compound, system, functional, remark, quadrupole coupling C_Q of ¹⁷O [MHz], field-gradient asymmetry η
amorphous InGaZnO4 of low density (5.53 g/cm³), "O atom (bonded to 1 In, 1 Ga and 1 Zn; 2.86 Å from the defect) at interstitial H (charge -1; as H on metal; nearest metals Zn at 1.8 Å, In at 1.9 Å, Ga at 2.6 Å, Zn at 2.7 Å and Ga at 3.4 Å)", r2SCAN meta-GGA, such values missed their lab check; a learned potential made the glass; usually not the lowest form at this charge, 5.30, 0.81
a-GaZnO (Ga:Zn = 2:1), "O atom (bonded to 1 Ga and 2 Zn at 1.80 to 1.93 Å) (the 3rd highest in coupling of 3 such), sample 2, generated by quenching, no defect introduced", r2SCAN meta-GGA, such values missed their lab check; a learned potential made the glass, 5.11, 0.56